r2SCAN+rVV10 predicts that a Hf atom (bonded to 4 O, and to 3 O of the surface) of intact adsorbed Hf(OMe)4 on amorphous HfO$_{2}$ with 6.7 OH groups/nm² (coverage 0.84 per nm²) (remark: one small patch, and a learned potential made the glass) has a shortest bond length Hf-O of 2.00 Å, a longest bond length Hf-O of 2.22 Å, a shortest bond length Hf-O (to the surface) of 2.18 Å, a longest bond length Hf-O (to the surface) of 2.32 Å and a height above the adsorbate-free surface's top heavy atom of -1.8 Å.